{"formula": "AlH2F(a) → AlHF(a) + H(a) on the Al-terminated (110) face of Al3Ta", "xc": "harmonic transition-state theory on RPBE//rev-vdW-DF2", "log10 of the forward rate constant in s⁻¹ (200 °C)": 6.7, "log10 of the forward rate constant in s⁻¹ (300 °C)": 8.0, "log10 of the forward rate constant in s⁻¹ (400 °C)": 8.9, "log10 of the reaction probability per collision from the gas (300 °C)": 0.0}
{"formula": "CH2C(O)CHC(CH)O(a) → CH2C(O)CHC(C)O(a) + H(a) on the Ru(0001) facet", "xc": "harmonic transition-state theory on optB88-vdW//rev-vdW-DF2", "remark": "the same calculation in rev-vdW-DF2 missed its lab check on barriers", "log10 of the forward rate constant in s⁻¹ (200 °C)": 8.9, "log10 of the forward rate constant in s⁻¹ (300 °C)": 9.7, "log10 of the forward rate constant in s⁻¹ (400 °C)": 10.2, "log10 of the backward rate constant in s⁻¹ (300 °C, per site at unit coverages)": 7.6}
{"formula": "reaction Ti(N(CH3)2)2Cl* + AlH(CH3)2Cl* → Ti(N(CH3)2)2(CH3)Cl* + AlH(CH3)Cl* on Al-terminated γ-TiAl(110)", "xc": "harmonic transition-state theory on RPBE//rev-vdW-DF2", "remark": "a bond is so stretched that an adsorbate may be little more than its pieces; a lower path, on which other bonds change too, may exist; the barrier may be far too high, as the path may not begin at the reactant's lowest pose", "log10 of the forward rate constant in s⁻¹ (200 °C, per site at unit coverages)": -6.5, "log10 of the forward rate constant in s⁻¹ (300 °C, per site at unit coverages)": -3.2, "log10 of the forward rate constant in s⁻¹ (400 °C, per site at unit coverages)": -0.9}
{"formula": "CHF2(a) → CF2(a) + H(a) on the Rh(111) facet", "xc": "harmonic transition-state theory on rev-vdW-DF2", "remark": "this method missed its lab check on barriers", "log10 of the forward rate constant in s⁻¹ (200 °C)": 9.4, "log10 of the forward rate constant in s⁻¹ (300 °C)": 9.8, "log10 of the forward rate constant in s⁻¹ (400 °C)": 10.2, "log10 of the backward rate constant in s⁻¹ (300 °C, per site at unit coverages)": 6.0}
{"formula": "elementary step *N(CH3)2 + *NH3 → *HN(CH3)2 + *NH2 on the Mo(321) surface", "xc": "harmonic transition-state theory on rev-vdW-DF2", "remark": "this method missed its lab check on barriers", "log10 of the forward rate constant in s⁻¹ (200 °C, per site at unit coverages)": 3.7, "log10 of the forward rate constant in s⁻¹ (300 °C, per site at unit coverages)": 5.1, "log10 of the forward rate constant in s⁻¹ (400 °C, per site at unit coverages)": 6.1, "log10 of the backward rate constant in s⁻¹ (300 °C, per site at unit coverages)": 5.0}
{"formula": "dissociation of adsorbed RhH(PF3) into adsorbed Rh(PF3) and an adsorbed H atom on Si-terminated MnP-type RhSi(011) (axes b < a < c)", "xc": "harmonic transition-state theory on RPBE//rev-vdW-DF2", "log10 of the forward rate constant in s⁻¹ (200 °C)": 6.0, "log10 of the forward rate constant in s⁻¹ (300 °C)": 7.3, "log10 of the forward rate constant in s⁻¹ (400 °C)": 8.2, "log10 of the backward rate constant in s⁻¹ (300 °C, per site at unit coverages)": 8.7}
{"formula": "reaction Mo(cyclo[CCHCHCHCHCH])* → Mo* + cyclo[CCHCHCHCHCH]* on Mo/N-terminated β-Mo2N(001)", "xc": "harmonic transition-state theory on rev-vdW-DF2", "remark": "this method missed its lab check on barriers", "log10 of the forward rate constant in s⁻¹ (200 °C)": 4.5, "log10 of the forward rate constant in s⁻¹ (300 °C)": 6.0, "log10 of the forward rate constant in s⁻¹ (400 °C)": 7.1, "log10 of the backward rate constant in s⁻¹ (300 °C, per site at unit coverages)": 7.4}
{"formula": "AlHCl(a) → AlCl(a) + H(a) on the Ni(111) facet", "xc": "harmonic transition-state theory on RPBE//rev-vdW-DF2", "remark": "the saddle is mainly another motion than the bond's breaking", "log10 of the forward rate constant in s⁻¹ (200 °C)": 12.1, "log10 of the forward rate constant in s⁻¹ (300 °C)": 12.2, "log10 of the forward rate constant in s⁻¹ (400 °C)": 12.3, "log10 of the backward rate constant in s⁻¹ (300 °C, per site at unit coverages)": 3.8}
{"formula": "Ir(C2H5)Cl2(a) → IrCl2(a) + C2H5(a) on the iridium (111) surface", "xc": "harmonic transition-state theory on RPBE//rev-vdW-DF2", "remark": "only an estimate, as no saddle converged", "log10 of the forward rate constant in s⁻¹ (200 °C)": 7.2, "log10 of the forward rate constant in s⁻¹ (300 °C)": 8.1, "log10 of the forward rate constant in s⁻¹ (400 °C)": 8.8}
{"formula": "CH2NCH(a) → CH2NC(a) + H(a) on the Si-terminated (111) face of NiSi2", "xc": "harmonic transition-state theory on rev-vdW-DF2", "remark": "this method missed its lab check on barriers; the surface itself rearranges", "log10 of the forward rate constant in s⁻¹ (200 °C)": 2.4, "log10 of the forward rate constant in s⁻¹ (300 °C)": 4.5, "log10 of the forward rate constant in s⁻¹ (400 °C)": 5.9}
{"formula": "SiBr3CH3(a) → SiBr2CH3(a) + Br(a) on the Si-terminated (110) face of Mo3Si", "xc": "harmonic transition-state theory on RPBE//rev-vdW-DF2", "remark": "an adsorbed state has a lower form, perhaps behind a barrier; DFT didn't follow the whole path; the reactant is unbound in this method, so this means little", "log10 of the forward rate constant in s⁻¹ (200 °C)": 8.3, "log10 of the forward rate constant in s⁻¹ (300 °C)": 9.0, "log10 of the forward rate constant in s⁻¹ (400 °C)": 9.5}
{"formula": "reaction Mo((CH3)3CN)(N(CH3)2)* → Mo(N(CH3)2)* + (CH3)3CN* on Si-terminated Mo5Si3(110)", "xc": "harmonic transition-state theory on optB88-vdW//rev-vdW-DF2", "remark": "the same calculation in rev-vdW-DF2 missed its lab check on barriers; a ligand is bound by another atom than usual; no saddle was found on the path", "log10 of the forward rate constant in s⁻¹ (200 °C)": 11.3, "log10 of the forward rate constant in s⁻¹ (300 °C)": 12.1, "log10 of the forward rate constant in s⁻¹ (400 °C)": 12.7}
{"formula": "carbon-depositing step CHCC* → CHC* + C* on mixed aluminum/scandium-terminated Al3Sc(111)", "xc": "harmonic transition-state theory on RPBE//rev-vdW-DF2", "remark": "a much lower path may exist", "log10 of the forward rate constant in s⁻¹ (200 °C)": -3.3, "log10 of the forward rate constant in s⁻¹ (300 °C)": -0.5, "log10 of the forward rate constant in s⁻¹ (400 °C)": 1.5}
{"formula": "the reaction COH* → CO* + H* on N-terminated ε-TaN(10-11)", "xc": "harmonic transition-state theory on RPBE//rev-vdW-DF2", "log10 of the forward rate constant in s⁻¹ (200 °C)": 8.2, "log10 of the forward rate constant in s⁻¹ (300 °C)": 9.0, "log10 of the forward rate constant in s⁻¹ (400 °C)": 9.6, "log10 of the backward rate constant in s⁻¹ (300 °C, per site at unit coverages)": 1.8}
{"formula": "SiH2N(C(CH3)(NCH(CH3)2))(CH(CH3)2)* → iPr-amd* + SiH2* on the Si-terminated CoSi2(111) surface", "case": "iPr-amd: N,N'-diisopropylacetamidinate", "xc": "harmonic transition-state theory on r2SCAN+rVV10//rev-vdW-DF2", "remark": "the same calculation in rev-vdW-DF2 missed its lab check on barriers", "log10 of the forward rate constant in s⁻¹ (200 °C)": 6.2, "log10 of the forward rate constant in s⁻¹ (300 °C)": 7.3, "log10 of the forward rate constant in s⁻¹ (400 °C)": 8.2, "log10 of the backward rate constant in s⁻¹ (300 °C, per site at unit coverages)": 5.5}
{"formula": "PCH3_ads → CH3_ads + P_ads on aluminum-terminated theta-phase CuAl2(001)", "xc": "harmonic transition-state theory on rev-vdW-DF2", "remark": "this method missed its lab check on barriers", "log10 of the forward rate constant in s⁻¹ (200 °C)": 1.4, "log10 of the forward rate constant in s⁻¹ (300 °C)": 3.4, "log10 of the forward rate constant in s⁻¹ (400 °C)": 4.9, "log10 of the backward rate constant in s⁻¹ (300 °C, per site at unit coverages)": -1.3}
{"formula": "SiHCH2CHCH2* → SiCH2CHCH2* + H* on Ni/Si-terminated NiSi(111)", "xc": "harmonic transition-state theory on RPBE//rev-vdW-DF2", "remark": "the surface itself rearranges; the saddle is mainly another motion than the bond's breaking", "log10 of the forward rate constant in s⁻¹ (200 °C)": 3.9, "log10 of the forward rate constant in s⁻¹ (300 °C)": 5.5, "log10 of the forward rate constant in s⁻¹ (400 °C)": 6.7}
{"formula": "reaction Ni(Cp)* → Ni* + (Cp)* on Ni-terminated δ-Ni2Si(100) (axes b < a < c)", "xc": "harmonic transition-state theory on RPBE//rev-vdW-DF2", "remark": "the saddle has no imaginary mode on a rigid slab", "log10 of the forward rate constant in s⁻¹ (200 °C)": 7.2, "log10 of the forward rate constant in s⁻¹ (300 °C)": 8.2, "log10 of the forward rate constant in s⁻¹ (400 °C)": 9.0, "log10 of the backward rate constant in s⁻¹ (300 °C, per site at unit coverages)": 10.4}
{"formula": "the reaction CH2CHCC* → CHCHCC* + H* on Si-terminated PtSi(011) (axes b < a < c)", "xc": "harmonic transition-state theory on r2SCAN+rVV10//rev-vdW-DF2", "remark": "the same calculation in rev-vdW-DF2 missed its lab check on barriers; the surface itself rearranges", "log10 of the forward rate constant in s⁻¹ (200 °C)": 3.1, "log10 of the forward rate constant in s⁻¹ (300 °C)": 5.0, "log10 of the forward rate constant in s⁻¹ (400 °C)": 6.3}
{"formula": "reaction Al(Me-amd)(CH3)* → Al(CH3)* + Me-amd* on Al-terminated RuAl(100)", "case": "Me-amd: N,N'-dimethylacetamidinate", "xc": "harmonic transition-state theory on r2SCAN+rVV10//rev-vdW-DF2", "remark": "the same calculation in rev-vdW-DF2 missed its lab check on barriers", "log10 of the forward rate constant in s⁻¹ (200 °C)": 6.2, "log10 of the forward rate constant in s⁻¹ (300 °C)": 7.6, "log10 of the forward rate constant in s⁻¹ (400 °C)": 8.6, "log10 of the backward rate constant in s⁻¹ (300 °C, per site at unit coverages)": 9.7}
{"formula": "reaction Rh(Me-amd)(CO)* → Rh(Me-amd)* + CO* on Al/Rh-terminated RhAl(110)", "case": "Me-amd: N,N'-dimethylacetamidinate", "xc": "harmonic transition-state theory on RPBE//rev-vdW-DF2", "log10 of the forward rate constant in s⁻¹ (200 °C)": 4.5, "log10 of the forward rate constant in s⁻¹ (300 °C)": 6.0, "log10 of the forward rate constant in s⁻¹ (400 °C)": 7.1, "log10 of the backward rate constant in s⁻¹ (300 °C, per site at unit coverages)": 9.3}
{"formula": "reaction Ta(cyclo[CCHCHCHCH])(Cp)* → Ta(Cp)* + cyclo[CCHCHCHCH]* on Si-terminated TaSi2(10-12)", "xc": "harmonic transition-state theory on rev-vdW-DF2", "remark": "this method missed its lab check on barriers", "log10 of the forward rate constant in s⁻¹ (200 °C)": 4.3, "log10 of the forward rate constant in s⁻¹ (300 °C)": 5.8, "log10 of the forward rate constant in s⁻¹ (400 °C)": 7.0, "log10 of the backward rate constant in s⁻¹ (300 °C, per site at unit coverages)": 1.7}
{"formula": "the reaction CO2* → CO* + O* on Si-terminated tetragonal MoSi2(112) precovered with 12.1 O per nm²", "case": "1.24 nm² cell", "xc": "harmonic transition-state theory on RPBE//rev-vdW-DF2", "remark": "the surface itself rearranges; the layer has a lower arrangement that the search missed; the barrier may be too high, as the path starts above the reactants' lowest state; the layer rearranges into a higher form than its reference, and a lower one may exist; may include a further rebuilding of the surface", "log10 of the forward rate constant in s⁻¹ (200 °C)": 0.4, "log10 of the forward rate constant in s⁻¹ (300 °C)": 2.6, "log10 of the forward rate constant in s⁻¹ (400 °C)": 4.2}
{"formula": "reaction Ir(CH2CHCH)(CO)3* → Ir(CO)3* + CH2CHCH* on Si-terminated IrSi(011) (axes b < a < c)", "xc": "harmonic transition-state theory on RPBE//rev-vdW-DF2", "remark": "a lower path, on which other bonds change too, may exist", "log10 of the forward rate constant in s⁻¹ (200 °C)": 2.2, "log10 of the forward rate constant in s⁻¹ (300 °C)": 3.8, "log10 of the forward rate constant in s⁻¹ (400 °C)": 5.0, "log10 of the backward rate constant in s⁻¹ (300 °C, per site at unit coverages)": -6.4}